First-principles data

r2SCAN gives a free-standing 2D crystal of Zr₂Ti₂Te₅Se₃ (remark: doubtful: it includes the strain energy of another functional's geometry) a mixing energy relative to isostructural ZrTiSe₄ and ZrTiTe₄ sheets of 8.096 meV per atom.